First-principles data

VZr2NbSi4 [Pmm2] / PBE / mean density of states in a window of roughly ±0.2 eV centred on E_F: 0.694 states/eV per atom